Calculated properties

antipolar Pbca phase of Hf₀.₅Zr₀.₅O₂ with Mg substituted on 3.12% of the cation sites and 1.56% of the O sites vacant for charge compensation, lattice-matched to the polar phase's (001) plane under -1% biaxial strain, own minimum-energy orientation, cation disorder from a single Zr₁₆Hf₁₅MgO₆₃ SQS; r²SCAN+rVV10; effective coordination number of O: 3.4; mean bond length of O: 2.130 Å
monoclinic (P21/c) ZrO₂ with Y on 3.12% and Sc on 3.12% of cation sites and compensating vacancies on 1.56% of O sites, stress-free, Zr₃₀YScO₆₃ SQS supercell, one configuration; r²SCAN+rVV10; effective coordination number of O: 3.4; mean bond length of O: 2.143 Å
polar o-HfO₂ co-doped on the cation sublattice with La (6.25%) and Ta (6.25%), (001) film, equibiaxial strain +2%, one SQS realization, cell contents Hf₂₈La₂Ta₂O₆₄; r²SCAN+rVV10; effective coordination number of O: 3.2; mean bond length of O: 2.140 Å
monoclinic (P21/c) Hf0.5Zr0.5O2 with Ce on 12.5% of the cation sites, clamped to the polar phase's (111) plane at +2% biaxial strain, in its own lowest orientation, one quasi-random Hf14Zr14Ce4O64 cell; r²SCAN+rVV10; effective coordination number of O: 3.3; mean bond length of O: 2.147 Å
wurtzite AlN alloyed with Zn at 4.17% of the metal sites and O at 4.17% of the non-metal sites, stress-free, Al₄₆Zn₂N₄₆O₂ SQS supercell, one configuration; r²SCAN+rVV10; effective coordination number of O: 3.4; mean bond length of O: 1.898 Å
polar orthorhombic (Pca21) HfO2 with Si on 3.12% of the cation sites and Ti on 3.12% of the cation sites, stress-free, one quasi-random Hf30SiTiO64 cell; r²SCAN+rVV10; effective coordination number of O: 3.2; mean bond length of O: 2.098 Å
cerium-doped Hf₀.₅Zr₀.₅O₂, antipolar orthorhombic phase (Pbca), dopant concentration 3.12% of cation sites, stress-free, Zr₁₆Hf₁₅CeO₆₄ SQS supercell, one configuration; r²SCAN+rVV10; effective coordination number of O: 3.4; mean bond length of O: 2.144 Å
polar orthorhombic Hf₀.₅Zr₀.₅O₂ (space group 29) with cation-site Y at 6.25% and compensating O vacancies on 1.56% of the O sublattice, (001) film, equibiaxial strain +2%, one SQS realization, cell contents Hf₁₅Zr₁₅Y₂O₆₃; r²SCAN+rVV10; effective coordination number of O: 3.3; mean bond length of O: 2.152 Å